First-principles data

Crystal	Space group	Case	Theory	Remark	Result
Sb(0001)/Ta2C(01−11) (anti-CdI2 type)	-	-	r²SCAN+rVV10	-	work of adhesion (capped at twice the metal surface energy) 0.47 J/m2
Fe5RuIr6	Immm	-	r2SCAN meta-GGA	-	EFG asymmetry parameter η at the Ru site 0.77
Ni6GaGe	P4/mmm	-	r²SCAN with spin–orbit coupling	-	magnetocrystalline anisotropy coefficient 0.0093 MJ/m³; E_MCA 0.0009 meV per magnetic atom
K3Gd(PO4)2	P21/m	-	r²SCAN with spin–orbit coupling	-	magnetocrystalline anisotropy coefficient 0.073 MJ/m³; E_MCA 0.090 meV per magnetic atom
Hg2ZnF8	P-1	-	r²SCAN+rVV10 shifted to the HSE06 gap	-	direct absorption coefficient at 589 nm 79 per μm
CaYAuSe3	Pnma	-	r2SCAN meta-GGA	-	EFG V_zz (Au) 19.1 ×10²¹ V/m²; EFG asymmetry parameter η at the Au site 0.10; absolute value of the nuclear quadrupole coupling constant of gold 253 MHz; highest Au NQR frequency 127 MHz
AuAlSn	P4/nmm	-	r2SCAN meta-GGA	-	EFG V_zz (Au) 3.69 ×10²¹ V/m²; EFG asymmetry parameter η at the Au site 0.00; absolute value of the nuclear quadrupole coupling constant of gold 48.8 MHz; highest Au NQR frequency 24.4 MHz
BaSr4Au2O8	I4/mmm	La at the Ba position, in the growth that favours it most	r²SCAN with HSE06 band edges	further charges may be stable	midgap formation energy 0.72 eV
Ag2MoO5	C2/c	-	r²SCAN shifted to the HSE06 gap	-	direct absorption coefficient at 589 nm 14 per μm
MgBeS2	Cm	-	r2SCAN meta-GGA	-	per-axis rms displacement of Mg atoms from equilibrium at 298 K 0.100 angstrom; per-axis rms displacement of Be atoms from equilibrium at 298 K 0.097 angstrom; per-axis rms displacement of S atoms from equilibrium at 298 K 0.088 angstrom
Fe3Pd6Pt	P2_1/m	-	r2SCAN meta-GGA	-	EFG V_zz (Pt) -5.42 ×10²¹ V/m²; EFG asymmetry parameter η at the Pt site 0.94
MgZrN2	I4_1/amd	O at the N position, in the growth that favours it most	r²SCAN with HSE06 band edges	further charges may be stable	defect formation energy at the valence band maximum (q = +1) -1.21 eV; defect formation energy at the valence band maximum (q = 0) 0.38 eV
PbTi2O6	C2/m	O self-interstitial, in equilibrium with the phases into which the crystal would decompose	r²SCAN with HSE06 band edges	-	defect formation energy at the valence band maximum (q = +1) -0.13 eV
Y6Pt2AsSe3	C2/m	-	r2SCAN meta-GGA	-	plasma energy ħω_p 1.57 eV; RMS Fermi velocity 3.08 ×10⁵ m/s; ρ·λ 69.0 ×10⁻¹⁶ Ω m²; lowest plasma frequency ω_p 1.07 eV; largest principal value of ω_p 2.24 eV; figure of merit ρλ along the optimal transport axis 37.6 ×10⁻¹⁶ Ω m²
Ir3AuBi8	R-3	193Ir Mössbauer spectrum	r²SCAN+rVV10	-	quadrupolar splitting for Ir 1.06 mm/s; EFG V_zz (Ir) 5.95 ×10²¹ V/m²; EFG asymmetry parameter η at the Ir site 0.99
Ti2FeAl	P4/mmm	-	r²SCAN with spin–orbit coupling	-	magnetocrystalline anisotropy coefficient 0.043 MJ/m³; E_MCA 0.016 meV per magnetic atom